DFT results

With r²SCAN, we obtain for AlW7 (Im-3m, cubic) a ΔHf of 0.09 eV per atom. Calculations on NH4B5O8·4H2O (I-4, tetragonal) with r2SCAN+rVV10 yield a ΔHf of -1.58 eV per atom. Calculations on CrTl2CsTe3 (Pm, monoclinic) with r²SCAN yield a ΔHf of -0.56 eV per atom. With r²SCAN, we obtain for Na2PbTiO4 (P4/nmm) a ΔHf of -2.22 eV per atom.